First-principles data

short-circuited Ru(0001)/wurtzite Al0.67Sc0.33N(0001)/Ru(0001) capacitor, 8 cation planes thick, ordered alloy with zigzag chains of the rarer cation, hcp Ru strained to fit the film, abrupt single-domain model, with 1/3 N removed for each outermost cation at its top interface, polarized toward the top interface | LDA on r²SCAN+rVV10 geometries (remark: not checked against measurements; includes any change in the interface's reconstruction) | energy change from the stoichiometric interface (relative to N2 at 0 K, uncorrected): 2.91 eV per N removed
short-circuited metal-insulator-metal stack (metal: Mo(110), insulator: wurtzite Al0.67Sc0.33N(0001)), 8 cation planes thick, ordered alloy with zigzag chains of the rarer cation, bcc Mo strained to fit the film, abrupt single-domain model, with 1/3 N removed for each outermost cation at its top interface, polarized away from the top interface | LDA on r²SCAN+rVV10 geometries (remark: not checked against measurements; includes any change in the interface's reconstruction) | energy change from the stoichiometric interface (relative to N2 at 0 K, uncorrected): 2.44 eV per N removed